DFT results

Q: What does rMS-RPBEl give for a neutral Ag vacancy in cubic AgGaLaSc (F-43m) (32-site supercell, all Δμ = 0 relative to the elemental phases) (remark: doubtful: it includes the strain energy of another functional's geometry)?
A: The ΔE_f is 0.82 eV.

Task: estimate the DFT (PBEsol) result for the (1 0 1) surface of tetragonal Mo4Ta5 (I4/mmm) (12.1 Å slab).
Answer: surface energy 3.33 J/m^2

Task: estimate the rev-vdW-DF2 result for a neutral Se vacancy (site 1 of 2) in NbW3S4Se4 (P-6m2) (36-atom cell).
Answer: density of electronic states g(E) within roughly 0.4 eV on either side of the Fermi level 0.275 states/eV per atom

Q: What does DFT (r2SCAN) give for the (100) surface of YbCu2Si2 (I4/mmm) (5.9 Å film)?
A: The WF is 4.25 eV.

Q: What does DFT (r2SCAN) give for a neutral vanadium vacancy (next to 2 Pd and 12 V) in tetragonal PdV7 (I4/mmm) (32-atom supercell)?
A: The density of electronic states g(E) within roughly 0.4 eV on either side of the Fermi level is 1.113 states/eV per atom.

Task: estimate the SevenNet-0 (machine-learned potential) result for O at the B position (next to 5 B and 1 C) in rhombohedral B13C2 (R-3m) (1 of 52 replaced).
Answer: ΔE_sub 0.19 eV

Q: What does DFT (PBEsol) give for IrInO4 (I41md)?
A: The theoretical band gap is 0.00 eV.

Task: estimate the DFT-LDA result for a two-dimensional (2D) nanosheet of ScSe3Si.
Answer: E_vac − E_VBM 6.37 eV

Q: What does DFT (r2SCAN) give for the (110) surface of MgZrIrAl (F-43m) (11.3 Å film)?
A: The avg. NN distance r_NN is 2.663 Å, the slab thickness d between the centres of the outermost atoms is 11.15 Å and the minimum interatomic distance is 2.555 Å.

Q: What does DFT (r2SCAN) give for a neutral Si antisite on the Nb site in rhombohedral C5NbSi4 (R3m) (40-atom supercell)?
A: The density of electronic states g(E) within roughly 0.4 eV on either side of the Fermi level is 0.149 states/eV per atom.

Task: estimate the DFT (PBEsol) result for the (0 1 0) surface of monoclinic Li2Te3U (C2/m) (19.1 Å slab).
Answer: avg. NN distance r_NN 2.902 Å, slab thickness d between the centres of the outermost atoms 17.40 Å and minimum interatomic distance 2.782 Å

Q: What does DFT (r2SCAN) give for Cu at the Al position (next to 6 Al and 8 Ru) in tetragonal Al3Ru2 (I4/mmm) (1 of 15 replaced)?
A: The density of electronic states g(E) within roughly 0.4 eV on either side of the Fermi level is 0.331 states/eV per atom.

Task: estimate the DFT (r2SCAN) result for a (0001) thin film of V (about 11 Å thick, with niobium in place of the outermost vanadium).
Answer: density of electronic states g(E) within roughly 0.2 eV on either side of the Fermi level 1.496 states/eV per atom

Q: What does v2-sregTM give for a (110) thin film of Ga2PdRu (about 9 Å thick, with indium in place of the outermost gallium)?
A: The density of electronic states g(E) within roughly 0.2 eV on either side of the Fermi level is 0.532 states/eV per atom.

Q: What does SOGGA give for the (0 0 1) surface of monoclinic CN2Zr8 (C2/m) (9.7 Å slab) (remark: doubtful: it includes the strain energy of another functional's geometry)?
A: The surface energy is 1.73 J/m^2.

Task: estimate the DFT (PBEsol) result for neutral N at an interstitial site in hexagonal AsCa3P2 (P-62m) (36-site supercell, all Δμ = 0 relative to the elemental phases).
Answer: ΔE_f 0.22 eV

Task: estimate the DFT (r2SCAN) result for a two-dimensional (2D) nanosheet of HfS6TaZr.
Answer: density of electronic states g(E) within roughly 0.4 eV on either side of the Fermi level 0.379 states/eV per atom

Q: What does r2SCAN+SOC give for Sb substituting for S (next to 3 Cu and 1 Ge) in Cu2GeS3 (Imm2) (1 in 15) (remark: doubtful: it includes the strain energy of another functional's geometry)?
A: The ΔE_sub is 2.06 eV.

Task: estimate the r2SCAN+SOC result for Zr at the Nb position in rhombohedral Mo7Nb (R-3m) (1 of 4 replaced).
Answer: density of electronic states g(E) within roughly 0.4 eV on either side of the Fermi level 0.499 states/eV per atom

Task: estimate the vdW-DF2 result for Be at the Co position in ε-CoSi (1 of 16 replaced).
Answer: theoretical energy gap between occupied and unoccupied states 0.000 eV

Task: estimate the optB88-vdW result for Zn at the Ti position in HfGa2-type Al2Ti (1 of 8 replaced).
Answer: density of electronic states g(E) within roughly 0.4 eV on either side of the Fermi level 0.470 states/eV per atom

Q: What does SCAN give for a neutral As vacancy (site 3 of 4) in rhombohedral ordered Ga0.875Al0.125P0.5As0.5 (R3m) (48-atom supercell) (remark: doubtful)?
A: The total spin moment m_s of the cell is 0.999 μ_B.

Task: estimate the DFT (PBEsol) result for the (11-20) surface of hexagonal AsBNb2 (P6_3/mmc) (8.4 Å slab).
Answer: density of electronic states g(E) within roughly 0.2 eV on either side of the Fermi level 0.617 states/eV per atom

Q: What does DFT (PBEsol) give for Au2AgInSb (P3m1)?
A: The density of electronic states g(E) within roughly 0.2 eV on either side of the Fermi level is 0.364 states/eV per atom, the C11 is 100.1 GPa, the C12 is 83.28 GPa, the C13 is 82.34 GPa, the C33 is 91.56 GPa and the C44 is 17.48 GPa.